{"compound": "MgCaS2", "space_group": "R-3m, no. 166", "system": "temperature: 300", "method": "Boltzmann equation in the hybrid HSE06", "orientationally averaged κph at T = 300 K from the BTE with HSE06 force constants [W m⁻¹ K⁻¹]": 8.52, "κL along the lowest-κL direction (HSE06, 300 K) [W m⁻¹ K⁻¹]": 8.10, "ratio of largest to smallest principal lattice thermal conductivity at 300 K from the phonon Boltzmann equation at the HSE06 level": 1.17, "phonon ⟨Γ/ω⟩ at 300 K (HSE06, BTE) [%]": 1.50, "coherence (tunnelling) conductivity normalised to total κL at 300 K (HSE06 + BTE) [%]": 3.20}
{"compound": "InCo2Ta2Sb", "space_group": "P-4m2, no. 115", "system": "temperature: 300", "method": "Boltzmann equation in the hybrid HSE06", "orientationally averaged κph at T = 300 K from the BTE with HSE06 force constants [W m⁻¹ K⁻¹]": 19.28, "lattice thermal conductivity along the least conductive direction at 300 K (BTE, HSE06) [W m⁻¹ K⁻¹]": 18.37, "ratio of largest to smallest principal lattice thermal conductivity at 300 K from the phonon Boltzmann equation at the HSE06 level": 1.07, "phonon ⟨Γ/ω⟩ at 300 K (HSE06, BTE) [%]": 0.55, "coherence (tunnelling) conductivity normalised to total κL at 300 K (HSE06 + BTE) [%]": 0.47}
{"compound": "VCuLi2S4", "space_group": "P-42m, no. 111", "system": "temperature: 300", "method": "Boltzmann equation in the hybrid HSE06", "orientationally averaged κph at T = 300 K from the BTE with HSE06 force constants [W m⁻¹ K⁻¹]": 5.46, "κL along the lowest-κL direction (HSE06, 300 K) [W m⁻¹ K⁻¹]": 3.14, "ratio of the largest to the smallest principal lattice thermal conductivity at 300 K calculated with the HSE06 hybrid functional": 3.2, "mean relative phonon linewidth at 300 K (HSE06) [%]": 2.9, "coherence (tunnelling) conductivity normalised to total κL at 300 K (HSE06 + BTE) [%]": 1.76}
{"compound": "Al4Ge3O12", "space_group": "C2/m, no. 12", "system": "temperature: 300", "method": "Boltzmann equation in the hybrid HSE06", "orientationally averaged κph at T = 300 K from the BTE with HSE06 force constants [W m⁻¹ K⁻¹]": 23.49, "lattice thermal conductivity along the least conductive direction at 300 K (BTE, HSE06) [W m⁻¹ K⁻¹]": 14.53, "ratio of largest to smallest principal lattice thermal conductivity at 300 K from the phonon Boltzmann equation at the HSE06 level": 2.59, "phonon ⟨Γ/ω⟩ at 300 K (HSE06, BTE) [%]": 0.85, "coherence (tunnelling) conductivity normalised to total κL at 300 K (HSE06 + BTE) [%]": 2.38}
{"compound": "La4BaSi3O13", "space_group": "P6_3, no. 173", "system": "temperature: 300", "method": "Boltzmann equation in the hybrid HSE06", "orientationally averaged κph at T = 300 K from the BTE with HSE06 force constants [W m⁻¹ K⁻¹]": 1.38, "lattice thermal conductivity along the least conductive direction at 300 K (BTE, HSE06) [W m⁻¹ K⁻¹]": 1.37, "ratio of largest to smallest principal lattice thermal conductivity at 300 K from the phonon Boltzmann equation at the HSE06 level": 1.01, "phonon ⟨Γ/ω⟩ at 300 K (HSE06, BTE) [%]": 4.18, "coherence (tunnelling) conductivity normalised to total κL at 300 K (HSE06 + BTE) [%]": 35.17}
{"compound": "Ta2HfON4", "space_group": "Cmcm, no. 63", "system": "temperature: 300, grain: 20", "method": "Boltzmann equation in the hybrid HSE06", "orientationally averaged κph at T = 300 K from the BTE with HSE06 force constants [W m⁻¹ K⁻¹]": 7.75, "lattice thermal conductivity along the least conductive direction at 300 K (BTE, HSE06) [W m⁻¹ K⁻¹]": 7.19, "ratio of largest to smallest principal lattice thermal conductivity at 300 K from the phonon Boltzmann equation at the HSE06 level": 1.22, "phonon ⟨Γ/ω⟩ at 300 K (HSE06, BTE) [%]": 2.31, "coherence (tunnelling) conductivity normalised to total κL at 300 K (HSE06 + BTE) [%]": 4.52, "average lattice thermal conductivity at 300 K for a grain size of 20 nm (HSE06) [W m⁻¹ K⁻¹]": 3.1}
{"compound": "In2AsP", "space_group": "P-4m2, no. 115", "system": "temperature: 300", "method": "Boltzmann equation in the hybrid HSE06", "orientationally averaged κph at T = 300 K from the BTE with HSE06 force constants [W m⁻¹ K⁻¹]": 47.44, "lattice thermal conductivity along the least conductive direction at 300 K (BTE, HSE06) [W m⁻¹ K⁻¹]": 45.41, "ratio of largest to smallest principal lattice thermal conductivity at 300 K from the phonon Boltzmann equation at the HSE06 level": 1.07, "phonon ⟨Γ/ω⟩ at 300 K (HSE06, BTE) [%]": 0.85}
{"compound": "Be3PoTe2", "space_group": "P3m1, no. 156", "system": "temperature: 300", "method": "Boltzmann equation in the hybrid HSE06", "orientationally averaged κph at T = 300 K from the BTE with HSE06 force constants [W m⁻¹ K⁻¹]": 44.94, "lattice thermal conductivity along the least conductive direction at 300 K (BTE, HSE06) [W m⁻¹ K⁻¹]": 28.94, "ratio of largest to smallest principal lattice thermal conductivity at 300 K from the phonon Boltzmann equation at the HSE06 level": 1.83, "phonon ⟨Γ/ω⟩ at 300 K (HSE06, BTE) [%]": 0.28, "coherence (tunnelling) conductivity normalised to total κL at 300 K (HSE06 + BTE) [%]": 0.22}